Simulation summary

formula & symmetry & system & functional & mean NN distance [angstrom] & slab thickness d between the centres of the outermost atoms [angstrom] & shortest nearest-neighbor distance [angstrom] \\
\hline
ordered ZnS$_{0.6}$Se$_{0.4}$ & R3m & (11$\bar{2}$0) surface plane, 7.9 Å thin film & DFT (PBE) & 2.327 & 6.451 & 2.272 \\